{"compound": "tetragonal SrB2S4", "space_group": "I4/m", "method": "HSE", "calculated smallest valence-to-conduction band separation at the same k-point [eV]": 3.84, "calculated band gap with SOC [eV]": 3.80}
{"compound": "2H-BaCoO3", "method": "r²SCAN+U", "electron effective mass m* [mₑ]": 19.00}
{"compound": "OsBrCl6", "space_group": "C2/c", "method": "r²SCAN+rVV10", "shortest Os–Cl bond length [Å]": 2.27, "shortest Br–Cl bond length [Å]": 2.40}
{"compound": "tetragonal AcPt2Si2", "space_group": "P4/nmm", "method": "r²SCAN", "shortest Pt–Si bond length [Å]": 2.49, "shortest Ac–Si bond length [Å]": 3.28}
{"compound": "MoSnSb", "space_group": "Fddd", "method": "r²SCAN", "R(450 nm) [%]": 49, "R(550 nm) [%]": 47, "R(633 nm) [%]": 45, "R(650 nm) [%]": 45}
{"compound": "Ca3La3Si4", "space_group": "Amm2", "method": "r²SCAN", "dNN(Si–Si) [Å]": 2.42, "shortest Ca–Si bond length [Å]": 3.13, "shortest La–Si bond length [Å]": 3.20}
{"compound": "LaCe2Rh2Pd2Si4", "space_group": "Immm", "method": "r²SCAN", "net magnetization [Bohr magnetons per atom]": 0.00}
{"compound": "triclinic Rb2Co[B6O7(OH)6]2·4H2O", "space_group": "P-1", "method": "r²SCAN+U", "net magnetization [Bohr magnetons per atom]": 0.05}